First-principles data

Q: What does PBEsol at r²SCAN's lattice give for a substitutional B dopant complexed with a substitutional B dopant (B_C–B_C) in cubic diamond (C) (trigonal D3d center with net charge 0)?
A: The ⟨d(B–C)⟩ over 3 neighbours of the defect's second B atom is 1.539 angstrom and the average B–C bond length over 3 bonds to one of the two B atoms in the defect is 1.539 angstrom.

Task: estimate the PBEsol ΔSCF on r²SCAN+rVV10 geometries result for an S atom (in SH; bonded to H, and to 2 In of the surface) of the adsorbed product of the step OH* + H2S → SH* + H2O on hydroxylated bixbyite In2O3(111), with 3.4 bridging OH per nm² (coverage 0.56 per nm²) (remark: not checked against measurements; the product may have lower forms).
Answer: S 2p3/2 CLS relative to S coordinated to 2 H in an isolated H₂S molecule -3.68 eV

Task: estimate the HSE06-D3(BJ)//r²SCAN+rVV10 result for the etch step Br2(g) → Br (on 1 O) + Br (on 1 Zr) (Br2 breaking its Br-Br bond) on clean monoclinic ZrO₂(-111) surface (1.33 nm² surface cell) (remark: not checked against measurements; a lower path may exist).
Answer: Ea (from the adsorbed state) 0.26 eV, TS energy relative to isolated reactants -0.64 eV and Ea,rev 0.19 eV

Task: estimate the r²SCAN ΔSCF on r²SCAN+rVV10 geometries result for an O atom (in CHO; bonded to C, and to Si of the surface) of reacted CO (turned into CH2NO (with NH2 from the slab, on Si)) on (101) surface of α-cristobalite SiO₂ with NH₂ at a coverage of 4.9 nm⁻² (surface coverage 0.61 nm⁻²) (remark: not checked against measurements; one of several forms of this termination; the surface is metastable, as it has a lower form; other products may be lower).
Answer: O 1s core-level shift (CLS) from the line of O bound to C in gas-phase CO -5.23 eV, initial-state contribution to the oxygen 1s chemical shift from oxygen bonded to carbon in CO vapour -2.77 eV and core-hole screening part of the O 1s CLS relative to O bonded to C in an isolated CO molecule -2.46 eV

Q: What does RPBE ΔSCF on r²SCAN+rVV10 geometries give for an F atom (bonded to 2 Cu of the surface; one of 2 alike) of reacted NF3 (split into FN (on Cu) and 2 × F (on Cu)) on clean Cu(100) (surface coverage 0.99 nm⁻²) (remark: not checked against measurements; other products may be lower)?
A: The F 1s BE shift (after adding the work function of the surface without adsorbates, reference: F attached to N in NF₃ vapor) is -7.40 eV.

Q: What does r²SCAN+rVV10 give for the band of the Hf-O stretch of O bonded to C and Hf (mixed with the O-C stretch of CH3 bonded to O; 2 modes per cell) at the reacting site after the step Si-H* + Hf(OMe)4 → Si-Hf(OMe)3* + MeOH on Si(100)-(2×1)-H phase with all dimers doubly occupied as H–Si–Si–H (cell area 1.2 nm²) (remark: not checked against measurements; the product may have lower forms)?
A: The infrared intensity per cell for polarization perpendicular to the surface is 3.5 km/mol.

Q: What does r²SCAN on r²SCAN+rVV10 geometries give for a surface Mo atom (bonded to H and 10 Mo; level with the adsorbate-free surface's top heavy atom; one of 2 alike) beside reacted SiH3 (split into SiH (on Mo) and 2 × H (on Mo)) on clean Mo(110) (surface coverage 0.89 nm⁻²) (remark: other products may be lower)?
A: The ground-state q_Bader(Mo) is 0.11 e, the final-state Bader charge of Mo, including the core-hole charge is -0.33 e and the initial-state Mo 3d5/2 CLS range over like atoms (max − min) is 0.05 eV.

Q: What does binary-encounter-Bethe (BEB) theory on Hartree-Fock orbitals with an ωB97M-V threshold give for gaseous SeBr3 (name: selenium tribromide) (remark: this method missed its lab check)?
A: The maximum total electron ionization cross section σ_max is 15.5 Å².